Ti2VZrSi4 (#47) / PBE / near-Fermi-level density of states (DOS, window half-width ≈ 0.2 eV) 0.673 states/eV per atom
ZrTiGe (#63), (001) in-plane biaxial strain of +1.2% / r²SCAN+SOC / total DOS at the Fermi energy 1.157 states/eV per atom
SnGe7Si4 (#156), (0001) in-plane biaxial strain of +3% / HSE06 / computed bandgap 0.00 eV
CoFe2Mn (#10), (001) in-plane biaxial strain of +1% / PBE / near-Fermi-level density of states (DOS, window half-width ≈ 0.2 eV) 1.182 states/eV per atom / spin polarization near the Fermi level 36.41 % / largest single-site spin moment (m_max) 2.320 μ_B / E(ε) − E(0) 2.016 meV/atom / average in-plane stress (tensile positive) 2.863 GPa
GeSb2Te4, sheet / HSE06@PBE / computed bandgap 0.70 eV
VHfCl8 (#3) / LDA / net magnetization 0.10 μB per atom
Ti3ZrO8 (#21), (100) in-plane biaxial strain of +2.4% / WC / computed smallest valence-to-conduction band gap at the same k-point 2.323 eV
Cd3ZnHgSeTe4 (C222) / rSCAN / electron effective mass m* 0.06 m_0
Y2NBr3 (#72), under an applied pressure of 4.5 GPa / SevenNet-l3i5 (machine-learned potential) / cell volume per atom 23.2 Å^3/atom
FeMo4Se8 (#216) / LDA / net magnetization 0.25 μB per atom
cubic perovskite KNiF3 (Pm-3m), -1.2% uniaxial strain along [110] / mBJ / largest single-site spin moment (m_max) 1.851 μ_B; vs experiment: unstrained KNiF3 (perovskite, Pm-3m): ordered moment = 2.2 μB (for Ni)
GaIn3Se4 (#156) / PBE+D3(BJ) (remark: without LO-TO splitting) / maximum zone-center phonon frequency (no LO-TO splitting) 256 cm^-1